DFT results

When CuGaSe2 (I-42d) is measured, the electron affinity is 4 eV. the (1 1 0) chalcopyrite CuGaSe₂ surface [I4̄2d, No. 122] (film 5.9 angstroms in thickness) was studied in vdW-DF2, where its CBM depth below vacuum equals 4.6 eV.
the (112̄0) K₄P₂Zn surface [R3̄m, No. 166] (film 5.7 angstroms in thickness) was studied in r2SCAN meta-GGA, where its CBM depth below vacuum equals 1.2 eV.
the (112̄0) Ga₂H₂Sr surface [P3̄m1, No. 164] (film 4.4 angstroms in thickness) was studied in MS2, where its CBM depth below vacuum equals 3.1 eV.
the (0 1 0) monoclinic ClKO₃ surface (film 11.2 angstroms in thickness) was studied in PBEsol+D3(BJ), where its CBM depth below vacuum equals 2.1 eV.
In experiments on SZn (phase not stated), the electron affinity is 4 eV. the (101̄0) 4H-SZn surface (film 6.7 angstroms in thickness) was studied in HSE06@PBE, where its CBM depth below vacuum equals 3.5 eV.
The (010) surface of orthorhombic MgSiN2 [Pna21] (12.9 Å film) was studied in GGA-PBEsol, where its CBM depth below vacuum equals 2.5 eV.
In experiments on TeZn (F-43m), the electron affinity is 3.5 eV (approximate value). the (112̄0) hexagonal TeZn surface [P6₃mc, No. 186] (film 10.7 angstroms in thickness) was studied in GGA-PBEsol, where its CBM depth below vacuum equals 3.3 eV.
As measured, HfO2 (phase not stated) has an electron affinity of 2.7 eV. Within HSE06@PBE, the (100) surface of HfO2 [P42/nmc] (3.6 Å film) is found to have a CBM depth below vacuum of 1.8 eV.
As measured, the (110) surface of AlSb (F-43m) has an electron affinity of 3.65 eV (single crystal, (110) face, photoelectric threshold minus gap). Within GGA-PBEsol, the (110) surface of AlSb [F-43m] (19.6 Å film) is found to have a CBM depth below vacuum of 4.3 eV.
the (112̄0) AlCu₂GaO₄ surface [P3̄m1, No. 164] (film 5.9 angstroms in thickness) was studied in GGA-PBE, where its CBM depth below vacuum equals 3.9 eV.
Within PBE+D3(BJ), a (101̄0) slab of MgTe (thickness ≈ 12 Å, Se substituted for the outermost Te) is found to have a CBM depth below vacuum of 3.5 eV.
A sheet of hexagonal GaTe [P63/mmc] (1 layer) was studied in PBE+D3(BJ), where its CBM depth below vacuum equals 3.8 eV.